Crystal  Case  Method  Average length of the bonds undergoing the stretching vibration [angstrom]
alpha-cristobalite SiO2 (101) surface carrying 4.9 × 10¹⁴ single silanols/cm²  band of the Si-O stretch of OH bonded to Hf and Si (mixed with the motion of the slab's own bonds; one mode per cell) at the reacting site before the step Hf-O-H* + SiH3(NiPr2) → Hf-O-SiH3* + HNiPr2 (earlier: HfCl4 binds at O-H and loses Cl as HCl, then H2O replaces the grafted group's Cl with OH, releasing HCl (three times)), supercell cross-section 1.6 nm²  rev-vdW-DF2  1.682